First-principles data

According to HSE06 on r2SCAN geometries, an O atom (bonded to 1 In and 2 Zn; 2.79 Å from the defect) at interstitial H (charge -1; as H on metal; nearest metals Ga at 1.6 Å, In at 2.2 Å, Zn at 2.6 Å, Zn at 2.7 Å and Ga at 3.6 Å) in amorphous 1:1:2 indium-gallium-zinc oxide (remark: such values missed their lab check; a learned potential made the glass; usually not the lowest form at this charge; includes a lasting rearrangement of the glass) has a ¹⁷O NMR quadrupolar coupling parameter C_Q of 4.86 MHz.
According to HSE06 on r2SCAN geometries, an O atom (bonded to 1 In and 3 Zn; 3.26 Å from the defect) at an O vacancy with one H 3.7 Å away (charge -1; as H on metal; the missing O was bonded to 1 In and 2 Zn; the metals nearest to the vacant site are Zn at 1.7 Å, In at 1.8 Å, Zn at 1.8 Å, Zn at 3.0 Å and In at 3.4 Å) in amorphous In-Zn oxide (In:Zn = 2:1) (remark: such values missed their lab check; a learned potential made the glass; it may ionize in a larger cell; metals trap two of the electrons, and in HSE06 such forms are almost never as stable as charge +1) has a ¹⁷O NMR quadrupolar coupling parameter C_Q of -2.95 MHz.
According to HSE06 on r2SCAN geometries, an O atom (bonded to 3 In and 1 Ga; 2.88 Å from the defect) at an O vacancy (charge +2; the missing O was bonded to 2 Ga; nearest metals Ga at 2.2 Å, Ga at 2.7 Å, Ga at 2.9 Å, In at 3.4 Å and In at 3.5 Å) in amorphous In-Ga mixed oxide with a molar In-to-Ga ratio of 1:2 (remark: such values missed their lab check; a learned potential made the glass) has a ¹⁷O NMR quadrupolar coupling parameter C_Q of 2.68 MHz.
At the HSE06 on r2SCAN geometries level, an O atom (bonded to 1 In and 2 Ga; 2.78 Å from the defect) at an O vacancy holding one H (charge +1; as H on metal; the missing O was bonded to 1 In and 2 Ga; nearest metals Ga at 1.8 Å, In at 2.3 Å, Ga at 3.0 Å, Ga at 3.6 Å and Ga at 3.7 Å) in amorphous In-Ga oxide (In:Ga = 1:5) (remark: such values missed their lab check; a learned potential made the glass; includes a lasting rearrangement of the glass) shows a ¹⁷O NMR quadrupolar coupling parameter C_Q of 5.72 MHz.
At the HSE06 on r2SCAN geometries level, an O atom (bonded to 3 In; 3.71 Å from the defect) at an O vacancy holding one H (charge -1; as H on metal; the missing O was bonded to 1 In, 1 Ga and 2 Zn; nearest metals Ga at 1.8 Å, Zn at 1.8 Å, In at 2.4 Å, Zn at 2.4 Å and Ga at 2.6 Å) in amorphous In-Ga-Zn oxide (In:Ga:Zn = 3:2:1) (remark: such values missed their lab check; a learned potential made the glass; it may ionize in a larger cell; metals trap two of the electrons, and in HSE06 such forms are almost never as stable as charge +1) shows a ¹⁷O NMR quadrupolar coupling parameter C_Q of 5.63 MHz.
At the DFT-r2SCAN level, an O atom (bonded to 1 Ga and 2 Zn; to 2 Ga and 2 Zn without the defect; 2.33 Å from the defect) at an O vacancy holding one H (charge -1; as H on metal; the missing O was bonded to 1 Ga and 3 Zn; nearest metals Ga at 1.6 Å, Zn at 1.7 Å, Zn at 2.1 Å, Zn at 2.2 Å and Zn at 3.0 Å) in amorphous Ga-Zn mixed oxide with a molar Ga-to-Zn ratio of 1:5 (remark: such values missed their lab check; a learned potential made the glass; it may ionize in a larger cell; metals trap two of the electrons, and in HSE06 such forms are almost never as stable as charge +1) shows a ¹⁷O NMR quadrupolar coupling parameter C_Q of 3.10 MHz and an electric-field-gradient (EFG) asymmetry η of 0.86.
According to LAK on r2SCAN geometries, an O atom (bonded to 3 Ga; 3.60 Å from the defect) at interstitial H (charge +1; as a hydroxyl; nearest metals Ga at 2.4 Å, Ga at 2.5 Å, Ga at 2.8 Å, Ga at 3.0 Å and Ga at 3.1 Å) in Ga2O3 (amorphous) (remark: such values missed their lab check; a learned potential made the glass; includes a lasting rearrangement of the glass) has a ¹⁷O NMR quadrupolar coupling parameter C_Q of 4.14 MHz.
According to HSE06 on r2SCAN geometries, an O atom (bonded to 3 Ga; 3.44 Å from the defect) at interstitial H (charge -1; as H on metal; nearest metals In at 1.8 Å, In at 2.2 Å, In at 2.5 Å, Ga at 3.0 Å and Ga at 3.2 Å) in amorphous In-Ga mixed oxide with a molar In-to-Ga ratio of 1:1 (remark: such values missed their lab check; a learned potential made the glass; usually not the lowest form at this charge) has a ¹⁷O NMR quadrupolar coupling parameter C_Q of 5.55 MHz.